Calculated properties

According to DFT-r2SCAN, the (100) BaSr2CaSb2O surface [I4mm] (4.9 Å thick) has a calculated smallest direct gap of 1.049 eV.

At the DFT-PBEsol level, Hf substituting for Ca in CaCu3 [R-3m] (1 in 8) shows a density of states within about 0.4 eV of the Fermi level of 0.425 states/eV per atom.

According to DFT-PBEsol, the (100) Sr2HfSnO6 surface [I4/m] (8.5 Å thick) has an electron affinity of 3.5 eV.

According to DFT-HSE06, CaY2HfP4 [P2/m] has a calculated band gap of 0.0 eV.

At the DFT-r2SCAN level, a neutral Rb vacancy (V_Rb) in Rb2NiF5 [P4/mmm] (32-site supercell) shows a mean outward shift of the defect site's first shell of neighbours of 0.076 Å and a largest shift of a host atom of 0.180 Å.

According to DFT-PBEsol, the (10-11) Y2Pd4Sn surface [R-3m] (11.6 Å thick) has a surface energy of 1.4 J/m².

According to DFT-r2SCAN, the (010) surface of BaIr2Sn2 [Fddd] (5.8 Å film) has a density of states within about 0.2 eV of the Fermi level of 0.616 states/eV per atom.

At the MS1 level, an Au-on-Cu substitution (Au_Cu) in Cu2SnTe3 [Cm] (sublattice concentration 1/10) shows a density of states within about 0.4 eV of the Fermi level of 0.200 states/eV per atom.